First-principles data

Crystal; Space group; Method; Remark; Mixing enthalpy with respect to P4/mmm RuPtAl2 and P4/mmm RuNiAl2 [meV/atom]
Ru4NiPt3Al8; I4/mmm; r²SCAN-L; doubtful: it includes the strain energy of another functional's geometry; 0.253